First-principles data

r²SCAN with HSE06 band edges run on 4H-SiC [P63mc], K on Si's site, on the 2a site with 4 C neighbours at a mean 1.88 Å (remark: the host's gap may be too narrow) finished: transition level above valence band (+1/0) = 1.27 eV, transition level below conduction band (+1/0) = 1.87 eV, transition level above valence band (0/-1) = 1.81 eV, transition level below conduction band (0/-1) = 1.33 eV, transition level above valence band (-1/-2) = 2.27 eV, transition level below conduction band (-1/-2) = 0.87 eV